Calculated properties

zinc-blende SiGe (space group F-43m), +3.6% shear strain between [110] and [001]; MACE-MPA-0 (machine-learned potential); strain energy E_s 4.758 meV per atom; τ_shear 1.947 GPa
YFe3GaBi (space group P-6m2), -1.5% uniaxial strain along [1-100]; PBEsol; net magnetic moment μ 0.00 μ_B/atom